formula & symmetry & method & remark & result \\
\hline
CuMnS4 & P21/c & r²SCAN & - & largest atomic moment 4.11 μB; magnetisation 0.47 T; size of the spin polarisation at Fermi level 70 %; lead of parallel spins over the best other order 19 meV per magnetic atom \\
Y4B3 & P-31m & r²SCAN & the magnetic order is undecided & largest atomic moment 0.35 μB; magnetisation 0.02 T; size of the spin polarisation at Fermi level 8 % \\